First-principles data

crystal  space group  theory  remark  result  expt.
hexagonal palladium silicide  P63/mmc  SevenNet-0 (machine-learned potential)  -  C11 158.4 GPa; C12 265.6 GPa; C13 139.4 GPa; C33 232.6 GPa; C44 35.93 GPa  -
tetragonal NiPdCoFe3  P4mm  PET-OMat-S (machine-learned potential)  -  C11 132.2 GPa; C12 181.1 GPa; C13 120.8 GPa; C33 215.6 GPa; C44 88.71 GPa  -
Ti2MoW3Al10  P4mm  PET-MAD-S 1.6 (machine-learned potential)  -  C11 143.4 GPa; C12 175.9 GPa; C13 80.83 GPa; C33 253.5 GPa; C44 85.75 GPa  -
fcc iron  -  DFT-PBE  not the ground state; doubtful  C11 328.9 GPa; C12 143.1 GPa; Poisson's ratio (Voigt–Reuss–Hill average) 0.226; vL (polycrystal) 6.657 km/s  C11 = 154 GPa (γ (fcc), single crystal, 1428 K, adiabatic, approximate), C12 = 122 GPa (fcc, 1428 K); Fe (Im-3m): Poisson's ratio = 0.28 (welded), longitudinal speed of sound = 5.84 km/s